The reaction O-H* + Ir(acac)3 → O-Ir(acac)2* + Hacac (Ir(acac)3 = tris(acetylacetonato)iridium) at a full inhibitor layer of (dimethylamino)trimethylsilane (bound by SiMe3(NMe2) + H* → SiC3H9* + C2H7N; 2.8 per nm²) on amorphous SiO2 with 4.1×10¹⁴ OH/cm² (1.45 nm² surface unit cell) was studied in optB88-vdW//r²SCAN+rVV10 (remark: not checked against measurements; crowded by its periodic images; from a constrained structure, not a true saddle; one patch of a glass that a learned potential made; the slab has a lower form), where its reaction barrier from the adsorbed state equals 4.78 eV. The reaction SnH3* → SnH* + H2(g) (elimination from an adsorbed fragment; the group's H leaves with one of its own H atoms) at the two atoms of one dimer (Si-SnH3 and Si-H) on otherwise H-covered Si(001)-2×1 (2.36 nm² cell) was studied in ωB97M-V//r²SCAN+rVV10 (remark: not checked against measurements; a higher saddle may lie on the way; a lower path may exist; the surface rearranged as it relaxed), where its ΔE‡ equals 1.56 eV and its reverse barrier from the adsorbed products equals 0.93 eV.